Computed values

Crystal  System  Method  Remark  log10[k(250 °C)/s⁻¹] for the adsorbed precursor state reacting
amorphous HfO2 with 6.7 OH/nm²  reaction O-[C8H11O2Si]* + Hf(NMe2)4 → O-Hf(NMe2)3* + [C8H11O2Si]NMe2* (Hf(NMe2)4 = tetrakis(dimethylamido)hafnium) at a full inhibitor layer of trimethoxy(phenyl)silane (bound by SiPh(OMe)3 + H* → SiC8H11O2* + CH4O; 2.5 per nm²), less one molecule per cell,, 1.19 nm² periodic slab, gas held at 10 Pa  transition-state theory on ωB97M-V//r²SCAN+rVV10  not checked against measurements; an unconfirmed saddle; one patch of a glass that a learned potential made; the reference layer relaxed to a lower form; with estimated vibrations  -0.8